cubic perovskite cesium cadmium bromide by r²SCAN → net magnetic moment 0.00 μB/atom
BiIn$_2$AgBa (space group I4mm) by r²SCAN → formation energy -0.48 eV/atom
B2 AuSc by r²SCAN → net magnetic moment 0.00 μB/atom
NaTlSe2 (space group I-42d) by r²SCAN → formation energy -0.69 eV/atom
MgAs$_2$P$_2$ (space group P2$_1$/c) by HSE → calculated band gap 1.09 eV
PtZr$_2$N (space group Cmcm) by r²SCAN → root-mean-square Fermi velocity 3.79 10⁵ m/s, ratio of the highest to the lowest plasma frequency 1.71
1T-germanium disulfide by r2SCAN+D4 → density-of-states mass of the electrons 1.69 mₑ, electrons' least distance to the next band, among the states near their edge 4.14 eV, electron mass in the lightest direction 0.30 mₑ, electron mass in the heaviest direction 1.32 mₑ, electrons' distance to the next band at their edge 4.37 eV, density-of-states mass of the holes 3.65 mₑ
SnSc$_2$C MAX phase by r²SCAN → phonon-limited resistivity at 300 K 35.4 μΩ cm
In$_2$SrAs$_2$ (space group P6$_3$/mmc) by r²SCAN → density 5.44 g/cm³, energy above competing phases -62 meV/atom, cohesive energy 3.27 eV/atom, states at Fermi level 0.00 per eV per atom
BeScSiAs (space group P4/nmm) by r²SCAN → volume 15.7 Å³/atom
NdN (space group Fm-3m) by r²SCAN (remark: 4f moments left out) → net magnetic moment 0.00 μB/atom; vs measured: saturation moment per atom 1.55 μB (NaCl type, 0 K)
AlGeTe3 (space group P-31m) by HSE → calculated least direct gap 1.81 eV